{"formula": "hexagonal lanthanum oxide", "sg": "P3̄m1", "case": "fluorine-vacancy pair (F_O–V_O), charge -2, spin 3/2, on the O site with 6 La at a mean 2.73 Å and the O site with 4 La at a mean 2.39 Å, about Cs symmetry, nucleus: La with 6 O at 2.31 to 2.73 Å and 1 F at 2.96 Å, 3.83 Å from the atom with the most spin", "xc": "DD-PBE0 on HSE06 geometries", "remark": "hardly checked against measurements for such a metal; the ground state is unsure; the orbital term is left out, and may be large; the isotropic part lacks core polarization", "isotropic ¹³⁹La hyperfine coupling a [MHz]": 79.8, "axial ¹³⁹La hyperfine coupling b (A∥ = a + 2b) [MHz]": 8.73}